La3NiIr2Zn3 (space group #189); optB88-vdW (remark: doubtful: it includes the strain energy of another functional's geometry); mixing energy relative to LaIrZn and LaNiZn in the P-62m structure: -19.46 meV per atom